DFT results

[r²SCAN+rVV10] SbTe2F6 in P-1, No. 2: bulk modulus B_0 = 21 GPa
[r²SCAN] Cu4SiP8 in I4_1/a, No. 88: bulk modulus B_0 = 97 GPa